Simulation summary

Within r²SCAN, CsGaAsH (space group P3m1) is found to have a minimum optical phonon frequency ω_min at the Γ point (imaginary modes negative) of 65.87 1/cm.
Within MACE-MPA-0 (machine-learned potential), MnRhTe (space group F-43m) is found to have a minimum optical phonon frequency ω_min at the Γ point (imaginary modes negative) of 167.4 1/cm.
Within r²SCAN, Zr2N2Se (space group P63/mmc) is found to have a minimum optical phonon frequency ω_min at the Γ point (imaginary modes negative) of 71.63 1/cm.
Within PBEsol, Cd7S3SeTe3 (space group R3m) is found to have a minimum optical phonon frequency ω_min at the Γ point (imaginary modes negative) of 17.10 1/cm.